Simulation summary

crystal, symmetry, case, theory, remark, result
gas-phase protolysis MoO2(acac)2 + HN(CH3)2 → MoO2(N(CH3)2)(acac) + Hacac, -, "Hacac: acetylacetone (enol), acac: acetylacetonate", ωB97M-V//ωB97X-D3(BJ), this method missed its lab check on transition metals' reaction enthalpies, H(products) − H(reactants) at 298 K 50.0 kJ/mol; ΔGr at 1 bar and 100 °C 41.3 kJ/mol; ΔGr at 1 bar and 200 °C 39.0 kJ/mol; ΔGr at 1 bar and 300 °C 36.6 kJ/mol; ΔGr at 1 bar and 400 °C 34.3 kJ/mol
bare Rh(111), -, "band of the up-and-down vibration of H bonded to three Rh (one mode per cell) at the reacting site before the step Et* + H* → C2H6 (earlier: C2H6 dissociates at a bond to H), 1.0 nm² cell", rev-vdW-DF2, not checked against measurements, IR intensity per cell from the dynamic dipole normal to the surface 0.1 km/mol
interstitial O in amorphous In-Ga-Zn oxide (In:Ga:Zn = 1:1:2), -, "at a site where it rests at charge 0 as a peroxide ion, with O bonded to Ga at 1.97 Å, Ga at 2.05 Å, and O bonded to Ga at 1.92 Å, Zn at 1.95 Å, Fermi level at the conduction band minimum, against ½O2", HISS, "a learned potential made the glass; not checked against measurements, and a related check on crystals missed; one site in one model; includes a lasting rearrangement of the glass", E^f (q = -2) -1.76 eV
Sn in place of one Si atom 5.1 Å below the Si-terminated C49-TiSi2(021) surface, -, axes a < c < b, BEEF-vdW on rescaled rev-vdW-DF2 geometries, the same calculation in rev-vdW-DF2 missed its lab check on pure metals; the real surface would probably be partly covered by its own adatoms, substitution energy referenced to solid α-Sn and solid Si 1.44 eV
tetragonal magnesium fluoride, -, vanadium-for-Mg substitution, DD-RSH-CAM, this method missed its lab check on levels, "0–0 transition energy for hole capture starting from charge state 0 8.04 eV; E_rel (h⁺ capture at q = 0) 1.93 eV; mean phonon energy of the q → q + 1 hole-capture transition with q = 0 63 meV; lower bound on the Huang–Rhys factor S for hole capture in charge state 0 30.4; classical barrier height Eb for nonradiative h⁺ capture at q = 0 4.84 eV; Eem (radiative h⁺ capture, initial charge 0) 6.11 eV"
"fluorinated (010)-oriented beta-phase Ga2O3, fluorine areal density 11.6×10¹⁴ cm⁻²", -, "ligand transfer F* + CH3COCl → Cl* + CH3COF, which hands Cl to a top Ga atom (originally bonded to 3 F and 2 O), 1.37 nm² slab cell", HSE06-D3(BJ)//r²SCAN+rVV10, "r2SCAN+rVV10 missed its lab check on barriers; a lower path may exist; a more strongly bound state lies off this path; the barrier may be largely the molecule's release from another site; the ligand ends on another atom; the saddle covers only part of the step; the surface is metastable, as it has a lower form", "overall barrier height with desorption, max(Ej − Ei) for state j after state i 0.49 eV"
gaseous Co(OAc)3, -, name: tris(acetato)cobalt, binary-encounter-Bethe (BEB) theory on Hartree-Fock orbitals with an ωB97M-V threshold, not checked against measurements; its ionization threshold is unsure, "electron-impact ionization rate constant (Maxwellian EEDF, Te = 2 eV) 1.6e-16 m³/s; electron-impact ionization rate constant (Maxwellian EEDF, Te = 3 eV) 1.8e-15 m³/s; electron-impact ionization rate constant (Maxwellian EEDF, Te = 5 eV) 1.6e-14 m³/s; electron-impact ionization rate constant (Maxwellian EEDF, Te = 10 eV) 1.1e-13 m³/s"
polar orthorhombic HfO2 (space group Pca2_1) with 3.12% of the cations replaced by La and 1.56% of the anions replaced by H, -, "zero stress, single Hf31LaO63H SQS, homogeneous polarization switching via the tetragonal phase", DFT (PBEsol), not checked against measurements, "ΔEsw (switching barrier) 78.7 meV per formula unit; total energy change on polarization reversal with the dopant configuration frozen 12.3 meV per formula unit; spontaneous polarisation along c, taken as half the switched charge 51.8 μC/cm2"
amorphous SiO2 with 4.1 OH groups per square nanometer, -, "reaction O-H* + O-NbF4* → (O)2NbF3* + HF (later ligand exchange; following O-H* + NbF5 → O-NbF4* + HF; the grafted Nb is bonded to one O and one OH of the surface), in-plane supercell area 1.45 nm²", transition-state theory on r²SCAN+rVV10, this method missed its lab check on barriers; a lower path may exist; one patch of a glass that a learned potential made; the products lie above the transition state; the saddle may be that of another motion, "log k (base 10, s⁻¹), 100 °C -1.8; log k (base 10, s⁻¹), 200 °C 1.5; log k (base 10, s⁻¹), 300 °C 3.7; log k (base 10, s⁻¹), 400 °C 5.2"
added Ag atom in a-Ta2O5, -, "charge -1, Fermi level at the gap centre, ⟨lowest-energy site⟩ averaged over the simulation cells", PBEsol on r²SCAN geometries, not checked against measurements; a learned potential made the glass; the glass settled further in some cells; charge or spin leaves the guest in some cells, E_sol vs. bulk Ag 3.38 eV; dissolution energy with respect to a free Ag atom 0.29 eV
amorphous ternary oxide containing gallium and zinc in a mole ratio of 1 to 1, -, "Ga atom (bonded to 4 O; 3.22 Å from the defect) at interstitial H (charge -1; as H on metal; nearest metals Zn at 1.6 Å, Zn at 2.0 Å, Zn at 3.2 Å, Ga at 3.2 Å and Zn at 3.5 Å)", HSE06 on r²SCAN geometries, "such values missed their lab check; a learned potential made the glass; usually not the lowest form at this charge; the sign means little, as η is near 1", gallium-71 quadrupolar coupling C_Q 18.2 MHz
4H-silicon carbide, "P6_3mc, hexagonal", "Zn-for-Si substitution (ZnSi), 4H polytype, charge -1, spin 1/2, on the hexagonal site of Si, about Cs symmetry, nucleus: C with 4 Si at 1.88 to 1.90 Å, 6.32 Å from the atom with the most spin, mean of 2 alike", r²SCAN on HSE06 geometries, in a test radical the isotropic part was over 25% off the all-electron value, isotropic HFCC for ¹³C 6.26 MHz; anisotropic ¹³C HFC A_aniso (A∥ = A_iso + 2A_aniso) 2.94 MHz